[r²SCAN] ZrSiS₄ (I4₁/amd, tetragonal): bulk elastic modulus = 88 GPa